substitutional aluminum on the silicon site in the vicinity of the polar-face 4H-SiC/SiO₂ interface, Si-face (0001) 4H-SiC/SiO₂ interface 1, 0.6 Å into the 4H-SiC, 3C+1O coordination | r2SCAN (remark: one site in one model; the same calculation in HSE06 missed its lab check) | thermodynamic transition level ε(0/-1) relative to the 4H-SiC valence band maximum: 0.12 eV
Si dangling bond with three C back-bonds where N replaces the Si, near an Al₂O₃/4H-SiC(0001) interface, interface 1 (Al₂O₃ on the silicon face, (0001), of 4H-SiC), 0.9 Å into the 4H-SiC | r2SCAN (remark: one site in one model; the same calculation in HSE06 missed its lab check) | thermodynamic transition level ε(+1/0) relative to the 4H-SiC valence band maximum: 0.51 eV